DFT results

Task: estimate the HSE06 result for As4Co2La2NiPt (C222, orthorhombic) (remark: doubtful: the cell and its end members may not have kept one structure).
Answer: ΔH_mix relative to LaCoNiAs2 (I-4m2) and LaCoPtAs2 (I-4m2) -6.058 meV/atom